Computed values

compound & space group & method & remark & result \\
\hline
Sc2Pt9Ag & P4/mmm & r²SCAN & - & perceptual lightness L* 84; a* -7; CIE 1976 b* coordinate -2; CIELAB chroma C* 7 \\
Tl4AsI7 & C2/m & r2SCAN+rVV10 & - & Vzz(As) 2.79 ×10²¹ V/m²; quadrupole asymmetry parameter for arsenic 0.63; absolute value of the nuclear quadrupole coupling constant of arsenic 21.0 MHz; maximum arsenic nuclear quadrupole resonance (NQR) frequency 11.2 MHz \\
monoclinic Ca2GaSi2 & #12 & r²SCAN & - & mean atomic volume 22.4 A^3/atom \\
CsSc(CO3)2 & C2/c & r²SCAN & - & computed Eg (direct) 4.35 eV \\
Na2Cu(CO3)2·3H2O & P21/c & r2SCAN+U+rVV10 & - & μ0M 0.060 T \\
hexagonal Ba3Sr3Sb2P4 & #189 & r2SCAN+rVV10 & - & mean atomic volume 33.6 A^3/atom \\
tetragonal Cs6Au4H & #128 & r²SCAN & - & minimum cesium–hydrogen bond distance d_min 2.86 Å; closest Au–Au contact distance 2.90 Å \\
tetragonal CaSnSe2F & #129 & r2SCAN+rVV10 & - & computed bandgap energy 0.00 eV \\
CuNiSeS & R3m & r²SCAN & - & average on-site plus induced spin moment μs per Ni 1.28 μB \\
monoclinic C16H10AgClN2O4 & #7 & r2SCAN+rVV10 & - & elastic stiffness C11 22.8 GPa; elastic stiffness C12 13.2 GPa; elastic stiffness C13 11.9 GPa; elastic stiffness C22 18.1 GPa; elastic stiffness C23 12.4 GPa; elastic stiffness C33 33.9 GPa \\
MgV3O8 & P21/c & HSE06 & - & magnitude of the largest V magnetic moment within atomic spheres 0.71 μB; magnitude of the largest O magnetic moment within atomic spheres 0.10 μB \\
monoclinic Cs6H5F & #12 & r2SCAN+rVV10 shifted to the HSE06 gap & - & static index of refraction (electronic only) 1.68; high-frequency relative permittivity 2.82; index of refraction at 589 nm 1.73; optical birefringence (λ → ∞) 0.001; birefringence value (Δn) at λ = 589 nm 0.001; νd 18 \\
orthorhombic La2Cu5Si3 & #72 & r²SCAN & - & mean La Bader volume 20.7 Å³; mean Cu Bader volume 15.1 Å³; mean Si Bader volume 18.1 Å³ \\
tetragonal Rb4RhO4 & #87 & r²SCAN & - & effective mass of holes in the c direction 44 m_0 \\
Nb3CuC & Cmcm & r²SCAN & - & volume-specific absorption cross-section σ_abs/V of a small sphere in H₂O (400–700 nm) 14 μm²/μm³; volume-specific absorption cross-section σ_abs/V of a small sphere in H₂O (700–1350 nm) 4.2 μm²/μm³ \\
trigonal Zr4CSb2P & #164 & r²SCAN & metallic, and in good metals electrons carry most of the heat & electronic part of the thermal conductivity at 300 K derived from the electrical resistivity via the W–F law 12 W/mK; B/G 2.36; longitudinal sound velocity vL 5.46 km s⁻¹; vt 2.84 km s⁻¹; average sound velocity 3.18 km s⁻¹; characteristic Debye temperature Θ 351 K; minimum phonon thermal conductivity 0.85 W/mK \\